First-principles data

NP3Se4Y8 in R-3m, no. 166 by r2SCAN → interband ε2 (3 eV) 4.9, interband ε2 (5 eV) 7.9
HfSb3Se8Tl3 in R-3m, no. 166 by r2SCAN+rVV10 → electrons per atom (filled shells, Tl 6s) 1.9, band centre from the valence band top (filled shells, Tl 6s) -4.84 eV, electrons per atom (filled shells, Tl 6p) 1.0, electrons per atom (filled shells, Hf 5d) 2.6, electrons per atom (filled shells, Sb 5s) 1.9, band centre from the valence band top (filled shells, Sb 5s) -8.28 eV